Formula	Symmetry	System	Theory	Theoretical band gap [eV]
LaIr2Ga2	P4/nmm	(100) surface, 6.4 Å film	GGA-PBEsol	0.00
ordered Mg1.5Zn0.5VO4	R-3m	-	PBEsol+DMFT	0.46
Au7Ag6	R-3m	(10-11) surface, 4.6 Å film	vdW-DF-C09	0.00
Ga6N2P3As	Cm	-	r²SCAN	0.00